Calculated properties

Within r²SCAN+rVV10, PtY8Te4Se3 (R-3m, No. 166) is found to have an interband ε2 (3 eV) of 4.4 and an interband ε2 (5 eV) of 9.0.

Within r²SCAN, AuCa (Cmcm, No. 63) is found to have an interband ε2 (3 eV) of 7.3 and an interband ε2 (5 eV) of 4.7.